## Hf2O (space group No. 58), (2 0 1)-oriented surface
r²SCAN results
workfunction: 3.1 eV

## silver metatitanate (Ag2TiO3) (space group No. 15)
an optimally tuned hybrid (PBE-based, with a spin-orbit correction) results
theoretical Eg,dir − Eg,fund (OT hybrid functional): 0.05 eV

## Sc2AsSe (space group R-3m)
GGA-PBEsol results
theoretical band-gap energy: 0.0 eV

## Cd2SbBr (space group No. 122)
HSE06+D3 results
magnetic moment: 0.0 μ_B/atom

## Ba2Bi2O5 (space group No. 14)
HSE06+D3 results
volume: 18 Å³/atom

## Cu2HgSiTe3Se (space group No. 8)
r2SCAN+rVV10 results
elongation of the crystal's equilibrium form: 1.04
flatness of the crystal's equilibrium form: 1.131
fraction of the Wulff shape covered by the predominant {hkl} family: 29 %

## Sb2SiTe4 (space group No. 166), N_i
r2SCAN+rVV10, against HSE06's band edges results
deepest defect transition level, from the nearer of the VBM and CBM: 0.17 eV

## ZnAlON (space group No. 26)
r²SCAN results
shear modulus of elasticity: 79 GPa
modulus of elasticity in tension: 206 GPa